{"compound": "NbPd5", "space_group": "No. 12", "method": "r2SCAN+SOC", "density of states N(E) averaged over approximately EF ± 0.4 eV [states/eV per atom]": 0.745}
{"compound": "Ir4CuAl2Ga", "space_group": "No. 42", "method": "DFT-LDA", "density of states N(E) averaged over approximately EF ± 0.4 eV [states/eV per atom]": 0.397}
{"compound": "WVS2Se2", "space_group": "No. 156", "system": "neutral selenium monovacancy (site 2 of 4), periodic cell with 36 atoms", "method": "r2SCAN+D3(BJ)", "density of states N(E) averaged over approximately EF ± 0.4 eV [states/eV per atom]": 0.194, "spin polarization P close to the Fermi level [%]": -32.64, "total spin magnetic moment of the cell [Bohr magnetons]": 5.89, "largest local magnetic moment (spin contribution) [Bohr magnetons]": 1.004}
{"compound": "NbAu2", "space_group": "No. 65", "method": "AM05", "density of states N(E) averaged over approximately EF ± 0.4 eV [states/eV per atom]": 0.375}
{"compound": "NbIr2Rh", "space_group": "No. 123", "system": "neutral carbon interstitial, periodic cell with 32 atoms", "method": "vdW-DF-cx", "density of states N(E) averaged over approximately EF ± 0.4 eV [states/eV per atom]": 0.478}
{"compound": "Y2PtZn3", "space_group": "No. 25", "system": "neutral zinc monovacancy (next to 1 Pt and 2 Zn), periodic cell with 24 atoms", "method": "r2SCAN meta-GGA", "density of states N(E) averaged over approximately EF ± 0.4 eV [states/eV per atom]": 0.619}
{"compound": "Sr2Au2Sb", "space_group": "No. 71", "method": "SCAN", "density of states N(E) averaged over approximately EF ± 0.4 eV [states/eV per atom]": 0.414}
{"compound": "BaSnZnSb2", "space_group": "Cc", "system": "neutral Ba vacancy, 30-atom cell", "method": "optB88-vdW", "remark": "doubtful", "density of states N(E) averaged over approximately EF ± 0.4 eV [states/eV per atom]": 0.240}